Calculations on the (010) Ta10Nb3 surface (space group P-1) (10.8 Å thin film) with DFT-r2SCAN yield a density of states within about 0.2 eV of the Fermi level of 1.208 states/eV per atom.
Calculations on the (10-10) UPtSn surface (space group P-62m) (12.6 Å thin film) with PBEsol+D3(BJ)-ATM yield a density of states within about 0.2 eV of the Fermi level of 2.255 states/eV per atom and a spin polarisation near the Fermi level of 69.15 %.
With DFT-r2SCAN, we obtain for the (10-10) surface of IrZnGa (space group P-62m) (14.4 Å film) a density of states within about 0.2 eV of the Fermi level of 0.385 states/eV per atom.
Calculations on the (0001) Ta2Co3Au2 surface (space group R-3m) (19.9 Å thin film) with DFT-PBEsol (remark: doubtful: the cells may be in different spin or electronic states, so their differences needn't come from the stated change) yield a density of states within about 0.2 eV of the Fermi level of 0.852 states/eV per atom.